Computed values

According to r2SCAN+U, SrLa2Co3O9 (strontium lanthanum cobalt oxide) (P-1) has an effective density of states in the valence band at 300 K of 1.4e+19 cm^-3, a spacing between the uppermost valence band and the next one of like spin of 0.17 eV and a depth of the opposite-spin valence-band top below the VBM of 0.39 eV.
According to r2SCAN+U, Fe3O13P3Pb (P2_1/m) has an effective density of states in the valence band at 300 K of 1.4e+20 cm^-3, a spacing between the uppermost valence band and the next one of like spin of 0.00 eV and a depth of the opposite-spin valence-band top below the VBM of 0.11 eV.
According to r2SCAN+U, SmBiNi2O6 (R3) has an effective density of states in the valence band at 300 K of 6.4e+20 cm^-3, a spacing between the uppermost valence band and the next one of like spin of 0.07 eV and a depth of the opposite-spin valence-band top below the VBM of 0.10 eV.
At the r2SCAN+U level, MgFeV(P2O7)2 (P1) shows an effective density of states in the valence band at 300 K of 6.7e+20 cm^-3, a spacing between the uppermost valence band and the next one of like spin of 0.08 eV and a depth of the opposite-spin valence-band top below the VBM of 1.67 eV.